Simulation summary

r2SCAN gives an O atom (bonded to 3 In and 1 Zn; 2.75 Å from the defect) at interstitial H (charge -1; as a hydroxyl; nearest metals In at 2.4 Å, In at 2.7 Å, In at 2.7 Å, In at 2.8 Å and Zn at 2.8 Å) in amorphous In-Zn oxide (In:Zn = 2:1) (remark: such values missed their lab check; a learned potential made the glass; the structure isn't a minimum in HSE06; it may ionize in a larger cell; metals trap two of the electrons, and in HSE06 such forms are almost never as stable as charge +1) a NQCC C_Q for ¹⁷O of 1.85 MHz and an EFG asymmetry parameter η of 0.79. r2SCAN gives Ta substituting for Co at the coincidence interface of Si-terminated CoSi2(111) with Ta-terminated WC-type TaN(0001) (substituting for Co 1.3 Å from the interface plane, one solute atom per 0.86 nm², matched at 7:12 surface cells, rotated by 10.9°, TaN strained by -2.2% and -2.2%) (remark: not checked against measurements; an idealized interface, with no sites tried inside the TaN) a segregation energy from its most stable form, off the lattice sites beside an empty Co site, in bulk CoSi2 (negative if bound) of -0.78 eV.